DFT results

| crystal | symmetry | system | theory | remark | result |
|---|---|---|---|---|---|
| metathesis reaction SiBr$_{4}$ + Al(CH$_{3}$)$_{3}$ → SiBr$_{3}$CH$_{3}$ + Al(CH$_{3}$)$_{2}$Br in the gas phase | - | - | PBE0-D3(BJ)//ωB97X-D3(BJ) | not checked against measurements | enthalpy of activation at 298 K (singlet pathway, from separated reactants) 65.5 kJ/mol |
| amorphous mixed oxide of indium, gallium and zinc in the atomic proportions 1:3:6 | - | Zn atom (neighbours O at 1.97, 2.00, 2.03 and 2.08 Å; nearest metal Ga at 3.02 Å; 4.73 Å from the defect) at an O vacancy (charge +1; the missing O was bonded to 1 Ga and 3 Zn; nearest metals Zn at 1.7 Å, Zn at 1.9 Å, Zn at 2.2 Å, Zn at 2.9 Å and Ga at 2.9 Å) | HSE06 on r2SCAN geometries | a learned potential made the glass; this form is never the stable one in HSE06 | l = 0 component of the spin population in the atom's PAW augmentation sphere 0.002 electrons; n$_{p}$↑ − n$_{p}$↓ within the atomic PAW sphere 0.001 electrons; d-orbital spin population in the atom's PAW sphere 0.001 electrons |
| amorphous mixed oxide of indium, gallium and zinc in the atomic proportions 2:1:1 | - | In atom (bonded to 5 O and 1 H; to 5 O without the defect; 1.78 Å from the defect) at an O vacancy holding one H (charge -1; as H on metal; the missing O was bonded to 1 In, 1 Ga and 2 Zn; nearest metals In at 1.8 Å, Zn at 2.0 Å, Zn at 2.3 Å, Ga at 2.7 Å and Ga at 3.5 Å) | r2SCAN | such values missed their lab check, which had only other elements; a learned potential made the glass; it may ionize in a larger cell; metals trap two of the electrons, and in HSE06 such forms are almost never as stable as charge +1 | ¹¹⁵In nuclear quadrupole coupling constant (C_Q) -305 MHz; asymmetry η$_{Q}$ of the quadrupole coupling tensor 0.25 |
| bare RuAl(110) surface | - | surface Al atom (bonded to 6 Ru and 3 Al, and to C and Mo of the adsorbate; 0.1 Å below the adsorbate-free surface's top heavy atom) beside reacted Mo(CO)6 (split into C5MoO5 (on Al and Ru) and CO (on Al and Ru)), coverage 1.00 × 10¹⁴ cm⁻² | PBEsol ΔSCF on r2SCAN+rVV10 geometries | its lab check passed, but had no case like this; its calibration, in a metal, may not carry over; other products may be lower | Al 2p3/2 core-level binding energy relative to E$_{F}$ (calibrated against one experimental peak) 72.34 eV |
| interstitial La in OSG (SiCOH) (a quarter of bridging linkages CH$_{2}$) | - | net charge +2, mean of per-cell minimum-energy sites | r2SCAN | the glass is a bond-switching model | atoms-in-molecules (AIM) charge on La 1.74 e; total magnetic moment 1 Bohr magnetons |
| wurtzite-type GaN with magnesium substituted on 16.7% and zirconium on 16.7% of the cation sites | - | (0001) film, 0% epitaxial strain, one Ga$_{32}$Mg$_{8}$Zr$_{8}$N$_{48}$ SQS supercell | r2SCAN | not checked against measurements | electromechanical coupling factor kt² 9.1 % |
| CoSi | P2$_{1}$3 | free-standing (100) nanofilm (thickness 0.44 nm), 8 atomic planes, top and bottom Co/Si-terminated and truncated 1.32 Å above the next Co/Si plane | RPBE on rescaled r2SCAN geometries | not checked against measurements | energy ΔE above the bulk crystalline phase (T = 0 K) 0.697 eV/atom; effective surface energy γ$_{eff}$ at 0 K (excess energy per nominal area) 2.25 J m⁻² |
| aqueous-phase complex formation equilibrium [In(H$_{2}$O)$_{6}$]³⁺ + C$_{4}$H$_{4}$NO$_{2}$⁻ ⇄ [In(C$_{4}$H$_{4}$NO$_{2}$)(H$_{2}$O)$_{5}$]²⁺ + H$_{2}$O | - | ligand, in any protonation state: succinimidate | ωB97M-V/SMD//B3LYP-D4 with no outer waters | this method missed its lab check; the method's mean absolute error on like measurements is 8.1 log units | base-10 logarithm of the binding constant K at 25 °C 15.6; Δ$_{r}$G° at 25 °C -89.3 kJ/mol |
| gaseous Ir(NMe2) | - | name: (dimethylamido)iridium | ωB97M-V//ωB97X-D3(BJ) | not checked against measurements | vertical ionisation energy (VIE) 7.39 eV; vertical electron affinity 0.64 eV; adiabatic electron affinity EA_ad 0.82 eV; E(neutral) − E(anion) at the anion's equilibrium geometry 1.00 eV |
| elementary step CH$_{3}$NCH* + * → CH$_{3}$N* + CH* on Co(0001) | - | - | harmonic transition-state theory on rev-vdW-DF2 | this method missed its lab check on barriers; the barrier may be too low, as DFT didn't follow the whole path | log10 of the forward rate coefficient in s⁻¹ at 200 °C 4.0; log10 of the forward rate coefficient in s⁻¹ at 300 °C 5.6; log10 of the forward rate coefficient in s⁻¹ at 400 °C 6.7; common logarithm of the rate constant of the back reaction in s⁻¹ per site, at 300 °C and unit coverages 1.4 |
| clean ruthenium (0001) surface | - | reaction HfCp(NMe2)3 → C11H22HfN3* + H* (by C-H scission; HfCp(NMe2)3 = (cyclopentadienyl)tris(dimethylamido)hafnium) at a full inhibitor layer of methanesulfonic acid (bound by MeSO3H → CH3SO3* + ½ H2; 5.7 per nm²), lateral cell area: 1.57 nm² | r2SCAN+rVV10 | an inhibitor lifts off the surface, over an unknown barrier; includes a rearrangement of the surface; the inhibitors move aside, over an unknown barrier | reacting C–H bond distance at the saddle point 1.40 angstrom; reacting H–Ru bond distance at the saddle point 1.95 angstrom; reacting C–Ru bond distance at the saddle point 3.24 angstrom |
| Si$_{0.5}$Ge$_{0.5}$(100)-(2×1), one H on each dimer atom, with 1.6 H nm⁻² subsequently substituted by Cl | - | lateral cell area of 1.23 nm² | rev-vdW-DF2//r2SCAN+rVV10 | one random arrangement of the alloy; r2SCAN+rVV10 missed its lab check on level shifts | surface-modification-induced change in vacuum level relative to the electrostatic potential at the slab center 0.35 eV |
| the aqueous equilibrium [Cu(H2O)6]²⁺ + C3H6NO3⁻ ⇌ [Cu(C3H6NO3)(H2O)4]⁺ + 2 H2O | - | ligand, in any protonation state: L-serinate | LC-ωPBE-D3(BJ)/SMD//B3LYP-D4 with no outer waters | the same calculation in ωB97M-V/SMD missed its lab check; the method's mean absolute error on like measurements is 8.8 log units | base-10 logarithm of the binding constant K at 25 °C 20.4 |
| single Mg_Al defect 5.4 Å beneath the Al-terminated Al$_{3}$Ti(110) surface | - | - | BEEF-vdW on rescaled rev-vdW-DF2 geometries | the same calculation in rev-vdW-DF2 missed its lab check on pure metals | Mg-for-Al substitution energy vs. solid magnesium and aluminum 1.13 eV |
| CH$_{2}$CC(ads) → CHCC(ads) + H(ads) on Ni-terminated δ-Ni$_{2}$Si(100) (axes b < a < c) | - | - | rev-vdW-DF2 | not checked against measurements | ΔE$_{rxn}$ (species adsorbed separately) 0.40 eV |
| the reaction Zr(N(CH3)2)4* → Zr(CH3NCH2)(N(CH3)2)3* + H* on Si-terminated ZrSi2(021) (axes c < a < b) | - | - | r2SCAN+rVV10//rev-vdW-DF2 | the same calculation in rev-vdW-DF2 missed its lab check | reaction barrier measured from the adsorbed reactant 0.95 eV; energy of the activated complex relative to the reactant in the gas phase -1.62 eV |
| a-SiO$_{2}$ with an OH site density of 4.1 sites/nm² | - | reaction [C2H2N3]* + MoO2Cl2 → Cl* + [C2H2N3]MoO2Cl at a full inhibitor layer of 1,2,4-triazole (bound by triazole + OH* → C2H2N3* + H2O; 3.4 per nm²), less one molecule per cell,, lateral cell area: 1.45 nm² | optB88-vdW//r2SCAN+rVV10 | not checked against measurements; one patch of a glass that a learned potential made; the slab has a lower form | E$_{TS}$ − E(separated reactants) -0.11 eV; activation energy from the adsorbed state 0.98 eV; ΔE$_{rxn}$ (separated reactants → separated products) 0.53 eV |
| fluorinated (-111)-oriented slab of monoclinic ZrO$_{2}$ with 18.0 × 10¹⁴ fluorine atoms per cm² | - | reaction Zr(HCOO)* + 3 F* → Zr vacancy + ZrF3(HCOO)(g) at a top Zr atom (originally bonded to already come out onto the surface, 6.4 Å from its site, and has 6 F), rebuilt surface, 1.33 nm² simulation cell | rev-vdW-DF2//r2SCAN+rVV10 | not checked against measurements; includes a rearrangement of the surface; the surface has many rebuilt forms, and lower ones may exist; the surface is metastable, as it has a lower form | ΔE$_{des}$ of the etch product 2.38 eV |
| CHC/Cu(111) | - | simulation cell of 0.9 nm² in the surface plane | rev-vdW-DF2 | - | mean formation energy per adsorbate at 13.3 per nm², against CH$_{4}$(g) and H$_{2}$(g) 4.99 eV |
| Al(CH3CH(CH2)CH3)2Cp adsorbed on Al-terminated γ-TiAl(110) | - | - | optB88-vdW//rev-vdW-DF2 | the same calculation in rev-vdW-DF2 missed its lab check; some starts fell apart, so it may be short-lived | formation energy E$_{f}$ with respect to Al(CH$_{3}$CH(CH$_{2}$)CH$_{3}$)2Cp(g) -0.96 eV; formation energy relative to Al(s), CH$_{4}$(g) and H$_{2}$(g) 9.70 eV |
| clean tungsten (110) surface | - | reaction MoOCl4 → MoOCl3* + Cl* at a full inhibitor layer of acetic acid (bound by AcOH → C2H3O2* + ½ H2; 7.4 per nm²), less one molecule per cell,, lateral cell area: 1.48 nm² | r2SCAN+rVV10 | the inhibitors move aside, over an unknown barrier | reacting Mo–Cl bond distance at the saddle point 2.95 angstrom; reacting Cl–W bond distance at the saddle point 2.51 angstrom |
| rhombohedral LaAlO$_{3}$ | - | Va$_{La}$-Va$_{O}$ associate, lowest formation energy configuration for each q | DD-r2SCAN | rough, as the host's stress is far from linear; depends on the cell's size; not checked against measurements | defect relaxation volume in charge state +1 at E$_{F}$ = E$_{VBM}$ 2.3 Å^3; relaxation volume of the defect with charge +1, electron chemical potential at the CBM 1.0 Å^3; formation energy shift per percent of tensile biaxial (001) strain, q = +1, at E$_{F}$ = E$_{V}$ 64 meV/%; strain sensitivity of the defect formation energy under [100] uniaxial tensile stress, signed minimum over orientations (q = +1, Fermi level at VBM) -13 meV/%; max ∂E$_{form}$/∂ε for [100] uniaxial stress, tension positive, maximum taken over orientations, charge state q = +1, ε$_{F}$ = VBM 43 meV/% |
| an O vacancy with added 2 F near the interface of amorphous HfO2 on amorphous InGaZn4O7 | - | 1.8 Å into the amorphous InGaZn4O7 from interface 1 | HSE06 | one site in one model; shallow levels aren't counted | equilibrium charge state over the entire bandgap of amorphous InGaZn$_{4}$O$_{7}$ 0.00 e |
| zinc-blende ZnSe | F-43m | B on Zn's site, charge +1, no free-carrier scattering, 1e20 defects/cm³ | PBEsol (partly with r2SCAN force constants) + T-matrix and Boltzmann transport | the same calculation in r2SCAN missed its lab check on dopants that give free carriers; the defect's scattering is probably a little low | relative decrease in lattice thermal conductivity κ$_{L}$ at 300 K 19 %; excess thermal resistivity at 300 K 13 m K/kW |
| solid Ru(C9H11O)(C5H5) (C9H11O has SMILES CCCC([O-])=C1C=CC=C1) | - | molecular crystal, space group P212121, 4 formula units per primitive cell, hypothetical packing copied from the Fe analogue | rev-vdW-DF2 | - | mean Ru-C bond length 2.184 angstrom; minimum intermolecular C–H distance 2.66 angstrom; shortest nonbonded H...H distance between molecules 2.16 angstrom; minimum intermolecular O–H distance 2.49 angstrom; minimum intermolecular Ru–C distance 4.05 angstrom |
| MoO$_{2}$Br$_{2}$(a) → MoO$_{2}$Br(a) + Br(a) on the Mo(110) surface with a preadsorbed silicon density of 10.7 atoms/nm² | - | simulation cell of 1.12 nm² in the surface plane | optB88-vdW//rev-vdW-DF2 | the same calculation in rev-vdW-DF2 missed its lab check on clean surfaces' barriers; no saddle, as the path falls straight to the products; the top lies below the separated reactants or products | top of the proposed energy profile, with the gas-phase reactant as the zero of energy -2.36 eV |
| the transition state of the gas-phase reaction Al(CH3)3 + SiF(OH)(OSiH3)2 → Al(OSiF(OSiH3)2)(CH3)2 + CH4 | - | singlet path; second reactant: a molecular model of a silanol beside a fluoride; surface modeled: silica | ωB97X-D3(BJ) | - | unsigned imaginary frequency ν$_{i}$ 1078 1/cm; Al···H separation in the additional bonding contact between the reactants 1.83 angstrom; MBO(Al–H) for the additional bond between reactants 1 and 2 0.14; net Hirshfeld charge on the first reactant moiety -0.01 e |
| parallel vdW bilayer with the lower MoS$_{2}$ layer on AbA sites and the upper WS$_{2}$ layer on BcB sites | - | sites lettered from the bottom, anions in capitals, strained to a common lattice, doped by two symmetric gates, carriers at 300 K, atoms held fixed, steps are vacuum above minus below, each extrapolated to the plane midway between the outermost atoms | LDA | the same calculation in r2SCAN+rVV10 missed its lab check | electrostatic potential difference across the stack at an electron concentration of 3×10¹³ cm⁻² 78.3 mV |
| Si(100)-(2×1):H,OH with one of each on every dimer and all OH along the same edge of the row | - | F atom (bonded to Si of the surface; one of 3 alike) of reacted ClF3 (split into Cl (on Si) and 3 × F (on Si)), coverage 0.85 × 10¹⁴ cm⁻² | r2SCAN+rVV10 | other products may be lower | F–Si bond length to the surface 1.62 angstrom; height along the surface normal, measured from the adsorbate-free slab's topmost heavy atom -1.7 angstrom |
| 4H-SiC(11-20) with all other sites capped by H | - | reaction C2H5* → H* + C2H4(g) (β-hydride elimination; the group's β H atom goes to the Si atom that bore the alkyl) at two bonded surface atoms (Si-C2H5 and C-H), 1.07 nm² slab cell | rev-vdW-DF2//r2SCAN+rVV10 | not checked against measurements | activation barrier 4.40 eV; ΔE‡_rev (adsorbed products) 3.21 eV |
| COH(ad) → CO(ad) + H(ad) on β-Mo$_{2}$N(001) (Mo/N-terminated) | - | - | r2SCAN+rVV10//rev-vdW-DF2 | the same calculation in rev-vdW-DF2 missed its lab check | reaction barrier measured from the adsorbed reactant 1.05 eV |
| Rh | Fm-3m | Rh-site Au at the (111) ISF | r2SCAN | not checked against measurements | E$_{seg}$ at the site nearest the fault plane, negative for binding -0.041 eV |